Computed values

LiCa₂AsO (space group P4/mmm) by r2SCAN → E_f -2.00 eV/atom
Pb6S3Se2Te (space group C2/m) by SCAN (remark: doubtful: it includes the strain energy of another functional's geometry) → E_f -0.57 eV/atom
Zr₃Nb₃Ir₂ (space group R32) by LDA (remark: doubtful: it includes the strain energy of another functional's geometry) → E_f -0.42 eV/atom
MoCo₄Al₃ (space group P4/mmm) by HSE06 → E_f -0.37 eV/atom
W₂SiP (space group P4mm) by HSE06 → E_f -0.29 eV/atom
SrAl₂P₂ (space group P6₃/mmc) by PET-OMAD-S (machine-learned potential) → E_f -0.73 eV/atom
Ga₆P₅As (space group P4̄m2) by r2SCAN → E_f -0.51 eV/atom
Bi₄As₂TeSe₃ (space group Cm) by r2SCAN → E_f -0.23 eV/atom
SrCaBr₄ (space group Cmmm) by PET-MAD-S 1.6 (machine-learned potential) → E_f -2.47 eV/atom
MgS₂O₆ (space group R3) by r2SCAN (remark: doubtful: it includes the strain energy of another functional's geometry) → E_f -1.64 eV/atom
ecandrewsite (zinc metatitanate) by PBEsol → E_f -2.46 eV/atom [experiment: formation enthalpy = -309.1 kcal/mol (298 K)]
W₂MoC₃ (space group Cm) by r2SCAN → E_f -0.23 eV/atom